Simulation summary

[PBE+D3] NaCrSi2O6 pyroxene (remark: in its own antiferromagnetic order): magnetic moment = 0.00 Bohr magnetons per atom
[r²SCAN+D3] spinel ZnMn2O4 (remark: in its own antiferromagnetic order): magnetic moment = 0.00 Bohr magnetons per atom